According to ωB97M-V//ωB97X-D3(BJ), the gas-phase dissociation SnH2(NH2)⁺ → SnH2⁺ (as loosely held pieces) + NH2 (remark: not checked against measurements) has an energy change on dissociation at 0 K of 2.89 eV.